Simulation summary

crystal & symmetry & system & functional & lattice constant a [angstrom] & lattice constant c [angstrom] & average bond length at the dopant site (3 nearest neighbors) [angstrom] & change in average atomic volume [%] \\
\hline
PtTe & R$\bar{3}$m & Te-site P, 1-in-14 doping, with +1% equibiaxial strain parallel to (0001) & PBEsol & 4.002 & 19.55 & 2.289 & -0.345 \\